Calculated properties

- interstitial oxygen impurity at the 61.9° asymmetrical (1 -5 5)/(-7 -1 1) boundary (Σ = 17) in CoSi2 (fluorite structure), site ranked 55 of 77 from the most stable by a learned potential, 0.99 solute atoms per nm²: PBEsol (remark: not checked against measurements; may depend on the cell's size) segregation energy relative to the most stable site in bulk CoSi2 (negative if bound) 0.29 eV